First-principles data

With HSE06, we obtain for GaAl2P3 (Pmn21, No. 31) a computed energy band gap of 2.21 eV.
Calculations on CdPtSn2O6 (Cmmm) (+0.75% uniaxial strain along [001]) with PBEsol yield a computed energy band gap of 0.00 eV.
Calculations on Lu2Ge2O7 (C2/m, No. 12) (on the lattice of Sc2Ge2O7) with HSE06 yield a computed energy band gap of 6.21 eV.
With AM05, we obtain for Pd4ZnCuAl2 (Cmmm, No. 65) a computed energy band gap of 0.00 eV.
With LDA, we obtain for RhIn (R-3m, No. 166) a computed energy band gap of 0.00 eV.
Calculations on Li2ThSnSe4 (P2/m) (-3% biaxial strain in the (001) plane) with DD-r2SCANH yield a computed energy band gap of 1.30 eV.
Calculations on Ba2CaZnC4O12 (Pm, No. 6) with HSE06 yield a computed energy band gap of 5.68 eV.
With OFR2, we obtain for TaW3Mo4 (Pmmm, No. 47) (-0.75% biaxial strain in the (100) plane) a computed energy band gap of 0.00 eV.
Calculations on Cs2AuBr (P4/mmm, No. 123) (on the lattice of Cs2AuCl) with HSE06 yield a computed energy band gap of 2.58 eV.
Calculations on TeOF2 (Pca21) with DD-r2SCANH+SOC yield a computed energy band gap of 5.48 eV.
With HSE06, we obtain for Gd2YAg2Al (I4mm, No. 107) a computed energy band gap of 0.00 eV.
Calculations on CaIn2Ga2 (P-3m1) with HSE06 yield a computed energy band gap of 0.00 eV.